Simulation summary

Compound	Symmetry	Case	Functional	Result	lab value
Cs10Mg7Zn3As10	C222	-	r2SCAN+rVV10	density 4.62 g/cm³; energy above competing phases 7 meV/atom; cohesive energy 2.64 eV/atom	-
Co2ScAl3O8	R-3m	-	r2SCAN+U	density 4.37 g/cm³; energy above competing phases 40 meV/atom	-
Ga2SiS2	R3m	-	r2SCAN+D4	density 3.59 g/cm³; energy above competing phases 19 meV/atom	-
Cs8Rb2AgCu4Nb4AsTe20	C2	-	r2SCAN+rVV10	density 4.97 g/cm³; energy above competing phases 37 meV/atom; cohesive energy 3.44 eV/atom	-
triclinic Co2Ni13	P-1	-	r2SCAN meta-GGA	density 9.26 g/cm³; energy above competing phases 8 meV/atom; cohesive energy 4.66 eV/atom; states at Fermi level 1.03 per eV per atom	-
orthorhombic CsRbSi2Te4	Fmm2	-	r2SCAN meta-GGA	density 3.70 g/cm³; energy above competing phases 42 meV/atom; cohesive energy 3.11 eV/atom	-
tetragonal ThSn2O4	I4/mmm	-	r2SCAN+rVV10	density 7.74 g/cm³; energy above competing phases 74 meV/atom; cohesive energy 6.11 eV/atom	-
rhombohedral Ca3RuO6	R-3	-	r2SCAN meta-GGA	density 3.86 g/cm³; energy above competing phases 10 meV/atom; cohesive energy 5.37 eV/atom; states at Fermi level 0.48 per eV per atom	-
Na2Ti6C3O6	C2/m	-	r2SCAN meta-GGA	density 4.11 g/cm³; energy above competing phases 20 meV/atom; cohesive energy 6.37 eV/atom; states at Fermi level 0.22 per eV per atom	-
Fe2Sb	R-3m	-	r2SCAN meta-GGA	density 8.10 g/cm³; cohesive energy 3.88 eV/atom; states at Fermi level 0.394 per eV per atom	-
orthorhombic KSrPO4	Pnma	-	r2SCAN meta-GGA	density 3.75 g/cm³; energy above competing phases -40 meV/atom; cohesive energy 5.39 eV/atom	-
trigonal Pd2AlGe2	P-3m1	-	r2SCAN meta-GGA	density 7.59 g/cm³; energy above competing phases 246 meV/atom; cohesive energy 4.20 eV/atom; states at Fermi level 0.61 per eV per atom	-
monoclinic HfTi2SnC2Sb	P2/m	-	r2SCAN meta-GGA	density 7.66 g/cm³; cohesive energy 5.98 eV/atom; states at Fermi level 0.241 per eV per atom	-
tetragonal Lu2CuAl	P4/mmm	-	r2SCAN meta-GGA	density 8.91 g/cm³; energy above competing phases 25 meV/atom; cohesive energy 4.37 eV/atom; states at Fermi level 0.52 per eV per atom	-
orthorhombic CdSi2As3I	Ama2	-	r2SCAN+rVV10	density 5.07 g/cm³; energy above competing phases 196 meV/atom; cohesive energy 3.15 eV/atom; states at Fermi level 0.20 per eV per atom	-
tetragonal CsPd2As2	I4/mmm	-	r2SCAN meta-GGA	density 6.32 g/cm³; energy above competing phases 60 meV/atom; cohesive energy 3.43 eV/atom; states at Fermi level 0.46 per eV per atom	-
monoclinic Mn2Si2O5(TeO3)	Cm	-	r2SCAN+U	density 3.76 g/cm³; energy above competing phases 34 meV/atom	-
cubic Mg4B6O13	I-43m	-	r2SCAN meta-GGA	density 2.94 g/cm³; energy above competing phases 19 meV/atom; cohesive energy 6.29 eV/atom	-
hexagonal YSiO3F	P-62c	-	r2SCAN meta-GGA	density 4.42 g/cm³; energy above competing phases 68 meV/atom; cohesive energy 6.61 eV/atom	-
hexagonal ThCuBe	P6_3/mmc	-	r2SCAN meta-GGA	density 9.09 g/cm³; energy above competing phases 132 meV/atom; cohesive energy 4.56 eV/atom; states at Fermi level 0.97 per eV per atom	-
monoclinic Si4N5	C2/m	-	r2SCAN meta-GGA	density 2.94 g/cm³; energy above competing phases 87 meV/atom; cohesive energy 5.89 eV/atom	-
rhombohedral SrYTe2	R-3m	-	r2SCAN meta-GGA	density 5.47 g/cm³; energy above competing phases 40 meV/atom; cohesive energy 4.37 eV/atom; states at Fermi level 0.45 per eV per atom	-
orthorhombic GdRhO3	Pnma	-	BEEF-vdW	density 8.39 g/cm³	-
cubic MnAs	Fm-3m	-	r2SCAN meta-GGA	density 6.04 g/cm³; cohesive energy 3.45 eV/atom; states at Fermi level 0.298 per eV per atom	MnAs (P63/mmc): density = 6.18 g/cm³
tetragonal TiSn6O8	I-4	-	r2SCAN+rVV10	density 5.24 g/cm³; cohesive energy 5.00 eV/atom	-
monoclinic Rh3Bi2	C2/m	spin polarisation off	r2SCAN+rVV10	density 11.96 g/cm³; cohesive energy 4.16 eV/atom; states at Fermi level 1.182 per eV per atom	-
trigonal NaSc6N2	P-3m1	-	r2SCAN meta-GGA	density 3.04 g/cm³; energy above competing phases 58 meV/atom; cohesive energy 4.79 eV/atom; states at Fermi level 0.46 per eV per atom	-
trigonal Ta2Si2C5	P-3m1	-	r2SCAN meta-GGA	density 8.07 g/cm³; energy above competing phases 349 meV/atom; cohesive energy 7.13 eV/atom; states at Fermi level 0.20 per eV per atom	-
NbSe2Br2	P-1	-	r2SCAN+rVV10	density 5.23 g/cm³; energy above competing phases -17 meV/atom; cohesive energy 3.93 eV/atom	-
Cd4Ta3SbO14	Pmma	-	r2SCAN meta-GGA	density 7.97 g/cm³; cohesive energy 5.47 eV/atom	-
monoclinic Li2Ba2Mg2Al2GeSiN8	C2	-	r2SCAN meta-GGA	density 4.42 g/cm³; energy above competing phases 22 meV/atom; cohesive energy 4.67 eV/atom	-
tetragonal InN	P4_2/mnm	-	r2SCAN+rVV10	density 6.62 g/cm³; energy above competing phases 53 meV/atom; cohesive energy 3.82 eV/atom	InN (P63mc): cohesive energy = 3.86 eV per atom (heats of formation); InN (wurtzite, P63mc): density = 6810 kg/m³ (300 K)